According to PBEsol, KLaHf₂O₆ (Amm2, No. 38) has an electron effective mass of 0.62 m_0.
According to PBEsol, ZrTa₄Mo (Amm2, No. 38) (+1.5% biaxial strain in the (010) plane) has a DOS within ~0.2 eV of EF of 1.317 states/eV per atom, a strain energy of 5.469 meV atom⁻¹ and a mean in-plane stress (negative in compression) of 3.119 GPa.
According to LDA, LiLuNiSi (F-43m) (remark: without LO-TO splitting) has a top zone-centre optical mode of 434 1/cm.
According to r²SCAN, La₅Cd₂Sn (I4/mcm, No. 140) (-1.2% biaxial strain in the (001) plane) has an a-axis lattice constant of 8.714 Å, a length of lattice vector c of 13.51 Å, a density of 6.722 g cm⁻³, an average distance from each atom to its closest neighbor of 3.260 Å, a minimum first-shell distance around La of 3.270 Å and a d_max from La to its first coordination shell of 3.488 Å.